When the gas-phase reaction CoCp(CO)2 + SiF(OSiH3)3 → CoF(CO)2 + Si(OSiH3)3(cyclo[CHCHCHCHCH]) (second reactant: a molecular model of a fluoride; surface modeled: silica) is calculated with ωB97X-D3(BJ) (remark: another of the model's groups binds in the highest saddle, which may lie too low), the entropy of the transition state of step 1 in the 2-step triplet path relative to the isolated reactants at 298 K and 1 bar is -208.1 J/(mol K) and the ZPE(TS) − ZPE(reactants), triplet path, step 1 of 2, reactants at infinite separation is -5.2 kJ mol⁻¹.